First-principles data

| compound | symmetry | system | method | remark | result |
|---|---|---|---|---|---|
| MgO | - | vacancy-vacancy pair (VO–VO), charge 0, atom: Mg with 4 O at 2.10 to 2.12 Å, 2.1 Å from the defect | r²SCAN ΔSCF | such values missed their lab check, which had only other elements; the frozen core may make Mg's shifts 10 to 20% too large | Mg 2p binding energy shift with respect to the pristine bulk -0.72 eV; initial-state Mg 2p binding-energy shift with respect to the pristine crystal -0.05 eV; final-state relaxation contribution to the Mg 2p BE shift from the perfect-lattice value -0.67 eV |
| quartz (SiO$_2$) | P3$_2$21 | magnesium-magnesium pair (MgSi–MgSi), charge -2, atom: Mg with 5 O at 1.85 to 2.26 Å, part of the defect | PBEsol ΔSCF on r²SCAN geometries | such values missed their lab check, which had only other elements; the frozen core may make Mg's shifts 10 to 20% too large | Mg 2p core-level binding energy shift relative to substitutional Mg on the Si site in charge state -2 1.63 eV |